formula	symmetry	system	experimental value	method	remark	result
cubic perovskite PbTiO₃	-	Pmmm prior to relaxation	PbTiO3 (macedonite, tetragonal, P4mm): density 7.82 g/cm³ (natural mineral)	DFT-r2SCAN	doubtful	density 8.230 g cm⁻³
orthorhombic ZrNbSi₂	Pmc2₁, orthorhombic	-	-	DFT-r2SCAN	-	density 6.063 g cm⁻³; average nearest-neighbour interatomic distance 2.543 Å; unit-cell edge length a 3.766 Å; b lattice parameter 10.33 Å; lattice constant c 6.768 Å; average Nb-site bond length (7 nearest neighbors) 2.681 Å